First-principles data

We ran PET-OMat-S (machine-learned potential) on a neutral rhodium vacancy (V_Rh) in C15 Rh2Y (24-atom supercell, Rh-rich conditions) and found that its ΔEf is 2.18 eV.
When a neutral niobium vacancy (V_Nb) in trigonal CHfNNb (P3m1) (vs. pure elements, 36 atoms/cell) is calculated with WC (remark: doubtful: it includes the strain energy of another functional's geometry), the ΔEf is 5.81 eV.
When a neutral chromium vacancy (V_Cr) (4-fold site) in monoclinic Cr2F5 (C2/c) (28-atom supercell, Cr-rich conditions) is calculated with r2SCAN (remark: doubtful), the ΔEf is 2.59 eV.
When a neutral germanium vacancy (V_Ge) (next to 4 Si) in trigonal GeSiSn (P3m1) (vs. pure elements, 24 atoms/cell) is calculated with LDA (remark: doubtful: it includes the strain energy of another functional's geometry), the ΔEf is 1.99 eV.
When a neutral oxygen vacancy (V_O) (site 4 of 4) in hexagonal Al5HO8 (P63mc) (vs. pure elements, 28 atoms/cell) is calculated with LDA (remark: doubtful: it includes the strain energy of another functional's geometry), the ΔEf is 7.44 eV.
We ran PBE on a neutral aluminum-on-magnesium antisite defect (Al_Mg) in tetragonal Al2Mg (I4/mmm) (27-atom supercell, Mg-rich conditions) and found that its ΔEf is -0.05 eV.
When a neutral Se-on-Cu antisite in CuSe2 (Pnnm) (24-atom cell, Se-rich) is calculated with PET-OMat-S (machine-learned potential), the ΔEf is 1.08 eV.
When a neutral sulfur vacancy (V_S) (site 6 of 7) in trigonal Mo3ReS7Te (P3m1) (vs. pure elements, 36 atoms/cell) is calculated with rVV10, the ΔEf is 3.01 eV.
When a neutral sulfur vacancy (V_S) in tetragonal SSiZr (P4/nmm) (vs. pure elements, 24 atoms/cell) is calculated with LDA, the ΔEf is 3.85 eV.
We ran LDA on a neutral gallium-on-phosphorus antisite defect (Ga_P) in orthorhombic AlGaNP (Pmm2) (vs. pure elements, 32 atoms/cell) (remark: doubtful: it includes the strain energy of another functional's geometry) and found that its ΔEf is 2.29 eV.
We ran LDA on a neutral oxygen vacancy (V_O) (next to 1 Ge and 2 Ti) in orthorhombic GeO4Ti (Cmmm) (vs. pure elements, 24 atoms/cell) (remark: doubtful: it includes the strain energy of another functional's geometry) and found that its ΔEf is 4.91 eV.
When a neutral zirconium vacancy (V_Zr) (11-fold site) in Ni2In-type AlZr2 (36-atom supercell, Zr-rich conditions) is calculated with PBE (remark: doubtful: it includes the strain energy of another functional's geometry), the ΔEf is 2.37 eV.